First-principles data

Within EAM (force field), Ag1 Al2 Cu9 Ni3 [Cm] is found to have a shear modulus (Hill average) of 26.95 GPa, a Young's modulus (Hill average) of 74.22 GPa, a highest zone-centre vibration of the computed cell of 326.6 cm⁻¹, an energy of mixing from NiAgCu3 and NiAlCu3 in the R3m structure of 1.439 meV/atom, a Poisson's ratio (Hill average) of 0.377 and a longitudinal speed of sound in a polycrystal of 4.161 km/s.